Simulation summary

## orthorhombic Mg5Zn6 (#65)
r2SCAN, for the best-conducting or the mean polarisation results
energy of the first plasmon for the polarisation of highest conductivity or averaged over polarisations: 11.76 eV

## LiCa2CuN2 (P42/mnm)
HSE06 results
theoretical smallest direct band-gap energy E_g,dir: 2.12 eV

## MgGa10O16 (R3m), (0001) surface
r²SCAN results
surface energy per unit area: 0.9 J m⁻²

## tetragonal Ti4CN3 (#139)
r²SCAN results
magnetization M: 0.0 μ_B/atom